DFT results

We ran r2SCAN meta-GGA on the (010) orthorhombic PdGe surface (8.9-Å-thick slab) and found that its density of states within about 0.4 eV of the Fermi level is 0.412 states/eV per atom.
Experiment gives bulk AlAs (F-43m) a smallest direct gap of 3.0 eV (300 K). We ran HSE06@PBE on the (10-10) WZ AlAs surface (7.0-Å-thick slab) and found that its computed smallest direct gap is 2.520 eV.
When the (101) SnSi2 surface [I41/amd] (H-terminated 12.0 Å slab) is calculated with DFT (PBEsol), the electron affinity is 3.84 eV.
When the (010) Au2O3 surface [Fdd2] (12.8-Å-thick slab) is calculated with DFT (PBEsol), the electron affinity is 6.32 eV.
When the (10-10) C14 Mg2Y surface [P63/mmc] (10.4-Å-thick slab) is calculated with r2SCAN meta-GGA, the density of states within about 0.2 eV of the Fermi level is 0.980 states/eV per atom.
We ran DFT (PBE) on a neutral Tl vacancy in TlI [I4/mmm] (under +1% of biaxial strain in the (001) plane, 32-atom cell) and found that its mean outward shift of the defect site's first shell of neighbours is 0.072 Å and its largest shift of a host atom is 0.087 Å.
When the (11-20) Sn3CGe2 surface [P3m1] (4.1-Å-thick slab) is calculated with DFT (PBE), the electron affinity is 4.06 eV.
We ran revPBE on a Bi substitutional on Sb in beta-AgMgSb (sublattice concentration 1/8) (remark: doubtful: it includes the strain energy of another functional's geometry) and found that its substitution energy is 0.17 eV.